| Compound | Symmetry | System | Method | Remark | Result |
|---|---|---|---|---|---|
| IGZO | #160 | beryllium dopant on an indium site (Be(In)), ordered configuration, -1 charge state, Be displaced from the lattice site on relaxation, carrier scattering excluded, isotropic average | HSE06 (partly with r²SCAN force constants) + T-matrix and Boltzmann transport | the same calculation in r2SCAN missed its lab check on dopants that give free carriers; the defect's scattering is probably a little low; the real, disordered material conducts heat much less well | threshold defect concentration (lowering the lattice thermal conductivity at 300 K by 10%) 4.6e+19 cm⁻³; threshold defect concentration (lowering the lattice thermal conductivity at 300 K by 50%) 8.3e+20 cm⁻³ |
| surface reaction NH2* + O* ⟶ NH* + OH* on the Mo(111) slab | - | - | harmonic transition-state theory on r²SCAN+rVV10//rev-vdW-DF2 | the same calculation in rev-vdW-DF2 missed its lab check on barriers | log10 of the forward rate constant in s⁻¹ (200 °C, per site at unit coverages) 5.3; log10 of the forward rate constant in s⁻¹ (300 °C, per site at unit coverages) 6.6; log10 of the forward rate constant in s⁻¹ (400 °C, per site at unit coverages) 7.5; log10 of the backward rate constant in s⁻¹ (300 °C, per site at unit coverages) 9.4 |
| interstitial H atom in the vicinity of the a-SiO2/a-InGaZnO4 interface | - | d = 0.6 Å from interface 2 into a-SiO2, bonding: 1 O (q = +1), 1 In + 1 Zn (q = -1) | r2SCAN | one site in one model; one charge is only metastable; includes a wider rearrangement of the stack; its depth differs with its charge; the same calculation in HSE06 missed its lab check | transition level above valence band of amorphous InGaZnO4 (+1/-1) 2.59 eV |
| amorphous In-Zn oxide (In:Zn = 5:1) | - | O atom (bonded to 3 In at 2.10 to 2.15 Å), defect-free, quenched sample 1 | r²SCAN with semicore states | such values missed their lab check; a learned potential made the glass | quadrupole coupling C_Q of ¹⁷O 5.35 MHz |
| amorphous In-Ga-Zn oxide (In:Ga:Zn = 4:2:3) | - | Zn atom (bonded to 5 O; 3.69 Å from the defect) at an O vacancy (charge 0; the missing O was bonded to 4 In; nearest metals In at 2.2 Å, In at 2.2 Å, In at 2.4 Å, In at 2.4 Å and In at 3.1 Å) | HSE06 on r²SCAN geometries | such values missed their lab check; a learned potential made the glass | quadrupole coupling C_Q of ⁶⁷Zn 18.5 MHz |
| gaseous CBr2I2 | - | name: dibromodiiodomethane | ωB97M-V//ωB97X-D3(BJ) | - | I 5p share of the orbital emptied by vertical ionization 96 %; Br 4p share of the orbital emptied by vertical ionization 4 %; root-mean-square radius of the orbital emptied by vertical ionization 2.3 Å |
| B2H6(ads) on clean W(110) | - | associative (non-dissociative) adsorption at 0.88 nm⁻² | r²SCAN+rVV10 | partly dissociated, with a bond stretched by over 18%; at best metastable, as a reacted form is lower in r2SCAN+rVV10 | net Bader charge on the adsorbate -0.57 e; work function change on adsorption -0.01 eV |
| vapor-phase conversion of Ti(CH3)Cl3 and Si2H6 into TiH(CH3)Cl2 and SiH3SiH2Cl by exchange of ligands | - | - | CCSD(T)//ωB97X-D3(BJ) | not checked against measurements; its basis overbinds saddles with such heavy atoms, so the barrier is probably too low | activation enthalpy at 298 K (from separated reactants, singlet path) 114.8 kJ/mol |
| SiH2(NHtBu)2 adsorbed on Si(111), with one H on each top Si atom | - | associative (non-dissociative) adsorption at 0.65 nm⁻² | r²SCAN+rVV10 | not checked against measurements | adsorption energy (negative if bound) -0.44 eV |
| amorphous In-Ga-Zn-O (In:Ga:Zn = 1:3:2) | - | 12 O atoms (those within 4 Å of the defect) at an O vacancy holding one H (charge +1; as H on metal; the missing O was bonded to 1 In and 2 Ga; nearest metals Ga at 1.8 Å, In at 2.1 Å, Ga at 2.8 Å, Ga at 3.2 Å and Ga at 3.2 Å) | r2SCAN | not checked against measurements; a learned potential made the glass; without the cell's charged background, about 0.2 eV higher per unit of positive charge | mean initial-state O 1s binding-energy shift (relative to the same atoms without the defect) -0.08 eV |
| layer of atomic F on the Si-terminated CoSi2(111) surface | - | F at a coverage of 10.1 × 10¹⁸ atoms m⁻² | BEEF-vdW on rescaled rev-vdW-DF2 geometries | the same calculation in rev-vdW-DF2 missed its lab check on pure metals; the thin clean slab is slightly more stable with its upper planes slid | mean adsorption energy per F atom (F taken from gaseous HF minus ½ H2, negative if exothermic) -1.15 eV |
| gas-phase dissociation SeCl(SMe)⁻ → SeCl + SMe⁻ | - | - | ωB97M-V//ωB97X-D3(BJ) | not checked against measurements | dissociation energy at 0 K 2.26 eV |
| amorphous In-Ga-Zn-O (In:Ga:Zn = 1:3:6) | - | In atom (bonded to 6 O; 2.55 Å from the defect) at an O vacancy holding one H (charge -1; as H on metal; the missing O was bonded to 2 In, 1 Ga and 1 Zn; nearest metals In at 2.0 Å, Zn at 2.0 Å, Ga at 2.5 Å, In at 2.6 Å and Zn at 3.1 Å) | HSE06 on r²SCAN geometries | such values missed their lab check, which had only other elements; a learned potential made the glass; the structure isn't a minimum in HSE06; metals trap two of the electrons, and in HSE06 such forms are almost never as stable as charge +1; includes a lasting rearrangement of the glass | quadrupole coupling C_Q of ¹¹⁵In 197 MHz |
| freestanding Hf0.5Zr0.5O2 membrane with (001) faces and 2 cation layers, derived from the polar oIII polymorph (Pca2_1) | - | polarization along the c axis, alternating Hf/Zr layers, OH⁻ added to the positive side and H⁺ to the negative side, 1 of each per 26 Å² surface cell | r²SCAN+rVV10 | not checked against measurements; it may have no barrier to the lower form; only metastable | mean cation Bader charge in cation layer 1 (counted from the polarization's positive face) 2.62 e; mean cation Bader charge in cation layer 2 (counted from the polarization's positive face) 2.62 e |
| cubic diindium trioxide | - | gold dopant on an indium site (Au(In)), +2 charge state, on the S6 indium site | PBEsol | - | distance from Au to O (the 6 nearest O) 2.03 Å; stretching force constant between Au and O (the 6 nearest O) 11.3 eV/Å² |
| ferroelectric orthorhombic hafnium(IV) oxide | - | vacant hafnium site (Va(Hf)), net magnetization 0 μB (q = 0), 1 μB (q = -1) | DD-r²SCAN | the same atoms are lower as another defect; a lower electronic state was found; the carrier changes its orbital on the way; one vibration describes it poorly; such barriers missed their lab check, and real ones can be far lower | Marcus capture barrier (electron capture at charge 0) 0.18 eV; classical capture barrier from the configuration-coordinate curves (hole capture at charge -1) 0.30 eV; Marcus capture barrier (hole capture at charge -1) 0.19 eV |